Calculated properties

[PBE] Fe2Co2PtNi3 [Pmm2], -2.4% uniaxial strain along [100]: density of states within about 0.2 eV of the Fermi energy = 0.757 states/eV per atom, spin polarisation in the vicinity of the Fermi level = -58.05 %, largest atomic spin magnetic moment = 2.965 Bohr magnetons, energy difference ΔE with respect to the unstrained lattice = 3.270 meV atom⁻¹, σ (uniaxial, tension positive) = -3.414 GPa
[rev-vdW-DF2] Pb3NiTe4 [R3m]: density of states within about 0.2 eV of the Fermi energy = 0.700 states/eV per atom
[PBE] MgGePBi [R3m], at 2 GPa (remark: doubtful): density of states within about 0.2 eV of the Fermi energy = 0.345 states/eV per atom
[r2SCAN] tetragonal WSi2, -0.5% biaxial strain in the (001) plane: density of states within about 0.2 eV of the Fermi energy = 0.070 states/eV per atom
[PBEsol] Fe5Co3Ni2 [Cmmm], +2% biaxial strain in the (001) plane, other dimensions held: density of states within about 0.2 eV of the Fermi energy = 1.058 states/eV per atom, spin polarisation in the vicinity of the Fermi level = -62.87 %, largest atomic spin magnetic moment = 2.604 Bohr magnetons, half-trace of the in-plane stress tensor (compression negative) = 7.191 GPa
[LDA] Pt3NiGe2Si2 [Pm]: density of states within about 0.2 eV of the Fermi energy = 0.272 states/eV per atom
[LDA] BeCd2 [Amm2]: density of states within about 0.2 eV of the Fermi energy = 0.224 states/eV per atom
[LDA] MnHgS2 [P-4m2] (remark: not the ground state; doubtful): density of states within about 0.2 eV of the Fermi energy = 0.102 states/eV per atom, spin polarisation in the vicinity of the Fermi level = 15.93 %